DFT results

1. La2CdGa [Amm2]: DFT-PBE theoretical band-gap energy 0.0 eV